* Mg2Sb2SeS3I2 in Cm: HSE06 (remark: doubtful: it includes the strain energy of another functional's geometry) mixing enthalpy with respect to C2/m MgSbSe2I and C2/m MgSbS2I 2.223 meV/atom